Simulation summary

At the LC-ωPBE + transition-state theory with a kT/h prefactor level, a Si dangling bond (three O back bonds) near the SiO2/Si(001) interface (model 4) (3.3 Å into the amorphous SiO2 from interface 1, total charge 0, reaction: Si• + H2O → Si-OH + H) (remark: one path at one site in one model; the bonds that change differ from those named; a higher saddle may be missing; only one step of a longer route, starting from an intermediate; not checked against measurements) shows a log10 k_−1 (k_−1 in s⁻¹, reverse step, ZPE-corrected) at 125 °C of 0.1 and a log10 k_−1 (k_−1 in s⁻¹, reverse step, ZPE-corrected) at 400 °C of 5.6.